Q: What does DD-r2SCAN give for a vacancy of O next to a vacancy of O in bixbyite In2O3 (space group Ia-3) (net spin 1 μB at charge +3 and 0 μB at charge +2, in a metastable form at charge +3) (remark: one charge is never the lowest (negative U); the pair isn't bound at some charges; from an extrapolated curve; such barriers missed their lab check, and real ones can be far lower)?
A: The classical electron-capture energy barrier from the crossing of the configuration-coordinate curves, initial charge +3 is 0.61 eV.

Task: estimate the DD-r2SCAN result for a barium dopant on a hafnium site in baddeleyite-type hafnium(IV) oxide (μ_tot(q = 0) = 0 μB, μ_tot(q = -1) = 1 μB) (remark: one charge is never the lowest (negative U); the host also self-traps holes; from an extrapolated curve; such barriers missed their lab check, and real ones can be far lower).
Answer: classical barrier for hole capture at charge state -1 (configuration-coordinate diagram) 0.07 eV and activation barrier for capture of a hole at charge -1, Marcus model 0.15 eV

Task: estimate the HISS result for a nickel dopant on a silicon site in zinc-blende SiGe (ordered alloy, total magnetic moment 1 μB for q = -1 and 2 μB for q = -2) (remark: the spin is unsure; the carrier changes its orbital on the way; such barriers missed their lab check, and real ones can be far lower).
Answer: classical electron-capture energy barrier from the crossing of the configuration-coordinate curves, initial charge -1 0.64 eV, electron capture barrier from Marcus theory (initial charge state -1) 0.53 eV and activation barrier for capture of a hole at charge -2, Marcus model 0.81 eV

Q: What does HISS give for P on Si's site in β-Si3N4 (space group P63/m) (net spin 1 μB at charge -2 and 0 μB at charge -3) (remark: it has rearranged away from the named sites; one charge is never the lowest (negative U); such barriers missed their lab check, and real ones can be far lower)?
A: The classical electron-capture energy barrier from the crossing of the configuration-coordinate curves, initial charge -2 is 0.00 eV and the electron capture barrier from Marcus theory (initial charge state -2) is 0.00 eV.

Task: estimate the DD-r2SCAN result for a silver substitutional in germanium (Ge) (μ_tot(q = -1) = 2 μB, μ_tot(q = -2) = 1 μB) (remark: the spin is unsure; from an extrapolated curve; such barriers missed their lab check, and real ones can be far lower).
Answer: classical electron-capture energy barrier from the crossing of the configuration-coordinate curves, initial charge -1 0.02 eV

Task: estimate the DD-r2SCAN result for an oxygen self-interstitial in α-quartz silicon(IV) oxide (μ_tot(q = 0) = 0 μB, μ_tot(q = -1) = 1 μB) (remark: a lower electronic state was found; one vibration describes it poorly; such barriers missed their lab check, and real ones can be far lower).
Answer: classical electron-capture energy barrier from the crossing of the configuration-coordinate curves, initial charge 0 0.13 eV and classical barrier for hole capture at charge state -1 (configuration-coordinate diagram) 0.50 eV

Task: estimate the DD-r2SCAN result for Si on N's site in wurtzite AlN (space group P63mc) (net spin 1 μB at charge +4 and 2 μB at charge +3) (remark: it has rearranged away from the named sites; one charge is never the lowest (negative U); an unsure charge correction; one vibration describes it poorly; from an extrapolated curve; such barriers missed their lab check, and real ones can be far lower).
Answer: classical barrier for hole capture at charge state +3 (configuration-coordinate diagram) 0.02 eV

Q: What does HISS give for an iridium dopant on an aluminum site in α-aluminum(III) oxide (μ_tot(q = +1) = 1 μB, μ_tot(q = 0) = 0 μB) (remark: such barriers missed their lab check, and real ones can be far lower)?
A: The classical barrier for hole capture at charge state 0 (configuration-coordinate diagram) is 0.82 eV and the activation barrier for capture of a hole at charge 0, Marcus model is 0.80 eV.

Q: What does HISS give for a lithium dopant on a gallium site complexed with a hydrogen interstitial in gallium mononitride (GaN) (μ_tot(q = +1) = 2 μB, μ_tot(q = 0) = 1 μB) (remark: from an extrapolated curve; such barriers missed their lab check, and real ones can be far lower)?
A: The classical electron-capture energy barrier from the crossing of the configuration-coordinate curves, initial charge +1 is 2.09 eV.

Q: What does HISS give for a tungsten dopant on an indium site in indium gallium zinc oxide (InGaZnO4) (space group P2/m, no. 10) (ordered cation arrangement, at the In site with 6 O nearest neighbours, mean distance 2.19 Å, net magnetization 0 μB in charge state +3 and 1 μB in charge state +2) (remark: such barriers missed their lab check, and real ones can be far lower)?
A: The classical electron-capture energy barrier from the crossing of the configuration-coordinate curves, initial charge +3 is 0.03 eV, the electron capture barrier from Marcus theory (initial charge state +3) is 0.03 eV, the classical barrier for hole capture at charge state +2 (configuration-coordinate diagram) is 0.61 eV and the activation barrier for capture of a hole at charge +2, Marcus model is 0.26 eV.

Task: estimate the HISS result for a copper dopant on a hafnium site in hafnium zirconate (HfZrO4) (space group Pc, no. 7) (μ_tot(q = +1) = 4 μB, μ_tot(q = 0) = 3 μB) (remark: one charge is never the lowest (negative U); the same atoms are lower as another defect; the spin is unsure; a real capture probably passes through an excited state; the host also self-traps holes; such barriers missed their lab check, and real ones can be far lower).
Answer: classical barrier for hole capture at charge state 0 (configuration-coordinate diagram) 0.00 eV and activation barrier for capture of a hole at charge 0, Marcus model 0.00 eV

Q: What does DFT (r2SCAN) give for a missing oxygen atom in β-gallium sesquioxide (space group C2/m, no. 12) (O site with Ga coordination number 4 and average bond distance 2.01 Å, supercell moment 0 μB for charge +2, 1 μB for charge +1, metastable atomic arrangement for charge +1) (remark: one charge is never the lowest (negative U); from an extrapolated curve; such barriers missed their lab check, and real ones can be far lower)?
A: The classical electron-capture energy barrier from the crossing of the configuration-coordinate curves, initial charge +2 is 0.12 eV and the electron capture barrier from Marcus theory (initial charge state +2) is 0.14 eV.

Task: estimate the DD-r2SCAN result for a missing zirconium atom in monoclinic zirconium(IV) oxide (total magnetic moment 0 μB for q = -2 and 1 μB for q = -3, metastable configuration at q = -3) (remark: one charge is never the lowest (negative U); one vibration describes it poorly; the host also self-traps holes; such barriers missed their lab check, and real ones can be far lower).
Answer: classical barrier for hole capture at charge state -3 (configuration-coordinate diagram) 0.42 eV

Task: estimate the DFT (r2SCAN) result for Co on Si's site in 4H-SiC (space group P63mc) (on the hexagonal site of Si, net spin 0 μB at charge +1 and 1 μB at charge 0) (remark: from an extrapolated curve; such barriers missed their lab check, and real ones can be far lower).
Answer: classical electron-capture energy barrier from the crossing of the configuration-coordinate curves, initial charge +1 1.69 eV

Task: estimate the DD-r2SCAN result for a palladium dopant on a zinc site in zinc monoxide (ZnO) (μ_tot(q = +2) = 2 μB, μ_tot(q = +1) = 3 μB) (remark: a lower electronic state was found; one vibration describes it poorly; such barriers missed their lab check, and real ones can be far lower).
Answer: classical electron-capture energy barrier from the crossing of the configuration-coordinate curves, initial charge +2 0.75 eV and classical barrier for hole capture at charge state +1 (configuration-coordinate diagram) 0.57 eV

Q: What does hybrid DFT (HSE06) give for Au on Si's site next to Te on Si's site in diamond cubic Si (space group Fd-3m) (net spin 2 μB at charge +1 and 1 μB at charge 0) (remark: the spin is unsure; from an extrapolated curve; such barriers missed their lab check, and real ones can be far lower)?
A: The classical electron-capture energy barrier from the crossing of the configuration-coordinate curves, initial charge +1 is 0.49 eV and the classical barrier for hole capture at charge state 0 (configuration-coordinate diagram) is 0.17 eV.

Q: What does DFT (r2SCAN) give for a vacancy of Si in Si2N2O (space group Cmc21) (net spin 1 μB at charge +1 and 0 μB at charge 0) (remark: from an extrapolated curve; such barriers missed their lab check, and real ones can be far lower)?
A: The classical barrier for hole capture at charge state 0 (configuration-coordinate diagram) is 0.01 eV and the activation barrier for capture of a hole at charge 0, Marcus model is 0.02 eV.

Q: What does hybrid DFT (HSE06) give for a manganese dopant on a lanthanum site in A-type lanthanum sesquioxide (total magnetic moment 3 μB for q = +1 and 4 μB for q = 0, metastable configuration at q = 0) (remark: one charge is never the lowest (negative U); the host also self-traps holes; from an extrapolated curve; such barriers missed their lab check, and real ones can be far lower)?
A: The classical barrier for hole capture at charge state 0 (configuration-coordinate diagram) is 0.01 eV.